Q: What does r²SCAN on HSE06 geometries give for a pair made of C incorporated on the N sublattice and C incorporated on the N sublattice (C_{N}–C_{N}) in wurtzite AlN [#186] (charge -1, spin 1/2, about Cs symmetry, nucleus: Al with 1 C at 1.91 Å and 3 N at 1.91 to 1.93 Å, 1.91 Å from the atom with the most spin)?
A: The quadrupole coupling constant CQ(²⁷Al) is -7.75 MHz and the spin density integrated over the atom's Voronoi cell is 0.001 electrons.

Task: estimate the r²SCAN on HSE06 geometries result for an interstitial Ta atom (Ta_{i}) in corundum (Al2O3) (charge +1, spin 1, about S6 symmetry, nucleus: Al with 6 O at 1.79 to 2.23 Å, 2.3 Å from the atom with the most spin, mean of 2 alike).
Answer: quadrupole coupling constant CQ(²⁷Al) -14.2 MHz and spin density integrated over the atom's Voronoi cell 0.022 electrons

Task: estimate the r²SCAN on HSE06 geometries result for Al on C's site next to S on C's site in C [Fd-3m] (charge 0, spin 1/2, about Cs symmetry, nucleus: Al with 6 C at 1.74 to 2.33 Å and 1 S at 2.01 Å, part of the defect, 2.01 Å from the atom with the most spin).
Answer: quadrupole coupling constant CQ(²⁷Al) 28.9 MHz and spin density integrated over the atom's Voronoi cell 0.002 electrons

Q: What does PBEsol on HSE06 geometries give for a pair made of Li incorporated on the Ga sublattice and Al incorporated on the Ga sublattice (Li_{Ga}–Al_{Ga}) in β-Ga2O3 [#12] (charge 0, spin 1, on the Ga site with 4 O at a mean 1.84 Å and the Ga site with 6 O at a mean 2.00 Å, about C1 symmetry, nucleus: Al with 6 O at 1.88 to 1.99 Å, part of the defect, 3.65 Å from the atom with the most spin)?
A: The quadrupole coupling constant CQ(²⁷Al) is 2.78 MHz and the spin density integrated over the atom's Voronoi cell is -0.005 electrons.